Q: What does rev-vdW-DF2 give for LaIn2Te4 (space group R-3m, No. 166)?
A: The mean atomic volume is 38.2 Å³ per atom.

Task: estimate the r2SCAN, against HSE06's band edges result for a Pd substitutional on Al in Al2CS (space group I-42d, No. 122).
Answer: donor ionization energy 0.67 eV, deepest defect level measured from the nearest band edge 0.67 eV, defect-related photoluminescence (PL) peak energy 1.38 eV and classical energy barrier to non-radiative capture at the defect 0.98 eV

Task: estimate the RPBE result for Ta2W5 (space group R-3m, No. 166).
Answer: ΔE_CO* (RPBE) -1.789 eV

Q: What does DFT (r2SCAN) give for Fe3GaGe2 (space group P6/mmm, No. 191)?
A: The total magnetic moment per atom is 0.00 μ_B/atom.